First-principles data

compound; space group; theory; remark; result
CaAuAs; P63mc, no. 186; PBEsol; -; formation enthalpy -0.88 eV atom⁻¹
K2RbPS4; I-42m, no. 121; SOGGA; without LO-TO splitting; highest Γ-point phonon frequency 533 cm-1
GaAl3As2BiSb; Cm, no. 8; HSE06; -; formation enthalpy -0.32 eV atom⁻¹
CaBePH; P3m1, no. 156; PBEsol; -; softest optical mode frequency at q = 0 (negative if unstable) 228.7 cm-1